formula; space group; observed; theory; result
Ni(SO4)2; R3; -; r²SCAN+U; saturation magnetic polarisation Js 0.20 T
Nb2CTeSe; P3m1; -; r²SCAN+rVV10; bulk modulus B 68 GPa
Ca2Ni3ZnAs4; P-4m2; -; r2SCAN; "magnitude of CQ(Zn) 0.644 MHz; highest Zn NQR frequency 0.193 MHz"
Y3PdSi3; C2/m; -; r2SCAN; density of states at the Fermi energy 0.45 per eV per atom
Ba2Ag5Au3; Ibam; -; r2SCAN; density of states at the Fermi energy including spin-orbit interaction 0.26 per eV per atom
CrPd9Ga2; P4/mmm; -; r2SCAN; total magnetic moment per atom 0.00 μB per atom
AgHfO(AsO4); C2/c; -; r2SCAN; band gap Eg neglecting spin-orbit coupling (r2SCAN) 2.48 eV
Cr2MnC2; Cmcm; -; r2SCAN; bulk modulus B 221 GPa
ZnAl2Se4 (zinc aluminum selenide); I-42m; ZnAl2Se4 (I-4): band gap = 3.5 eV (single crystal, 298 K); HSE06; calculated Eg 3.08 eV
LaZn3Ge; Cmcm; -; r2SCAN; "reflectance at 450 nm 53 %; reflectance at 550 nm 52 %; reflectance at 633 nm 53 %; reflectance at 650 nm 53 %"
SrScRuO6; P312; -; r2SCAN; "O-site Vzz -4.56 ×10²¹ V/m²; O quadrupolar asymmetry parameter ηQ 0.76; magnitude of CQ(O) 2.82 MHz; highest O NQR frequency 0.777 MHz"
V2Rh5Ga; Pbam; -; r2SCAN; ΔEf -0.51 eV atom⁻¹